DFT results

Q: What does HSE06-D3(BJ)//r2SCAN+rVV10 give for the reaction Si-H* + Si2Cl6 → Si-Si(SiCl3)Cl2* + HCl (ligand exchange on a hydrogen-ended surface; SiCl3 = trichlorosilyl) on Si(111) with each surface Si atom capped by one hydrogen atom (1.15 nm² cell) (remark: its k-points omit Γ, so the gap may be too wide)?
A: The position of the reacted slab's lowest empty electronic state relative to E_vac after release of any product gas is -3.89 eV.

Q: What does r2SCAN+rVV10 give for the etch step (*O)SiF3 + HF(g) → *OH + SiF4(g) (HF breaking the last Si-O back bond; once the site has reacted with 1 HF) on α-quartz SiO2(0001) with 9.7 F per nm² (1.44 nm² cell) (remark: one edge is a state of the slab's back)?
A: The bottom of the slab's unoccupied states relative to vacuum at the end of the step, with any evolved gas removed is -2.66 eV.

Q: What does HSE06-D3(BJ)//r2SCAN+rVV10 give for the etch step (*Ge)3GeH + HBr(g) → (*Ge)3GeBr + H2(g) (HBr replacing H) on Ge(111):H (1 H per top Ge) (1.25 nm² cell) (remark: its k-points omit Γ, so the gap may be too wide)?
A: The bottom of the slab's unoccupied states relative to vacuum at the end of the step, with any evolved gas removed is -3.35 eV.

Q: What does r2SCAN+rVV10 give for the etch step (*N)2(*NH)SiF + HF(g) + HF(g) → (*N)2SiF2···*NH2 + HF(g) (HF adding across the Si-N back bond (to *NH), with a second HF as the proton's relay) on β-phase Si3N4 (0001) surface functionalized with fluorine at 6.0 atoms/nm² and NH at 6.0 groups/nm² (1.50 nm² cell) (remark: one edge is a state of the slab's back)?
A: The bottom of the slab's unoccupied states relative to vacuum at the end of the step, with any evolved gas removed is -1.86 eV.

Task: estimate the HSE06-D3(BJ)//r2SCAN+rVV10 result for the reaction NH2* + H* → NH3(g) (recombinative desorption) at two neighbouring top atoms (Al-NH2 and Al-H) on otherwise H-covered AlN(0001) (H on three top atoms in four, 1.00 nm² cell) (remark: its k-points omit Γ, so the gap may be too wide; the surface rearranged as it relaxed).
Answer: position of the reacted slab's lowest empty electronic state relative to E_vac after release of any product gas -3.94 eV

Q: What does HSE06-D3(BJ)//r2SCAN+rVV10 give for the etch step *Ga + *OH + HCl(g) + H2O(g) → *Ga-Cl + H2O(g) + H2O(g) (HCl turning OH into H2O, with H2O as the proton's relay) on GaN(10-10) surface with one OH on every surface Ga atom and one H on every surface N atom (0.99 nm² cell)?
A: The bottom of the slab's unoccupied states relative to vacuum at the end of the step, with any evolved gas removed is -3.57 eV.

Task: estimate the r2SCAN+rVV10 result for the etch step (*Ge)2(*GeH)Si(OH) + H2O(g) + H2O(g) → (*Ge)2Si(OH)2 + *GeH2 + H2O(g) (H2O breaking the Si-Ge dimer bond, with a second H2O as the proton's relay) on Si0.5Ge0.5(100)(2×1) with two H per dimer (one on each atom) (at the Si that starts bonded to O at 1.66, Ge at 2.39, Ge at 2.39 and Ge at 2.46 Å, whose 2.46 Å bond breaks, 1.22 nm² cell) (remark: its k-points omit Γ, so the gap may be too wide; one random arrangement of the alloy).
Answer: bottom of the slab's unoccupied states relative to vacuum at the end of the step, with any evolved gas removed -3.25 eV